First-principles data

## K2TiTeO6 (space group Fm-3m, #225)
r2SCAN, averaged at 300 K, over all directions results
average effective mass of holes: 1.86 mₑ

## Ba3Sn2O5S2 (space group I2_13, #199)
r2SCAN+rVV10, averaged at 300 K results
average effective mass of holes: 3.33 mₑ

## Cd2Hf(CN2)N2 (space group P-3m1, #164)
r2SCAN, averaged at 300 K, over all directions results
average effective mass of holes: 0.78 mₑ

## SrAl2GeO6 (space group P2_1/c, #14)
r2SCAN, averaged at 300 K, over all directions results
average effective mass of holes: 7.12 mₑ

## Bi2HfO4Se (space group P2_1/c, #14)
r2SCAN+rVV10, averaged at 300 K results
average effective mass of holes: 0.85 mₑ

## InF3 (space group R-3c, #167)
r2SCAN, averaged at 300 K, over all directions results
average effective mass of holes: 5.93 mₑ

## AgBr (space group P4/nmm, #129)
r2SCAN+rVV10, averaged at 300 K results
average effective mass of holes: 1.39 mₑ
measured: AgBr (Fm-3m): hole mass = 1.1 m_e (polaron mass, cyclotron resonance)

## ordered Mg0.25Hg0.25Cd0.5S (space group I-42m, #121)
r2SCAN, averaged at 300 K, over all directions results
average effective mass of holes: 1.04 mₑ

## Sr2OBr2 (space group Ibam, #72)
r2SCAN, averaged at 300 K, over all directions results
average effective mass of holes: 4.55 mₑ

## Zn3In2F8 (space group C2/m)
r2SCAN+rVV10, averaged at 300 K results
average effective mass of holes: 1.67 mₑ

## CdZnInOF5 (space group Cmmm, #65)
r2SCAN+rVV10, averaged at 300 K results
average effective mass of holes: 3.23 mₑ

## ordered MgSe0.75S0.25 (space group R3m, #160)
r2SCAN+rVV10, without spin-orbit coupling, averaged at 300 K, over all directions results
average effective mass of holes: 1.39 mₑ